r2SCAN+D3(BJ) predicts that In2Ga3AlP6 (No. 8) (at 3 GPa) (remark: doubtful: the average over energy may be far from the value at the Fermi level itself, and can even change the other way) has a mean density of states in a window of roughly ±0.4 eV centred on EF of 0.238 states/eV per atom.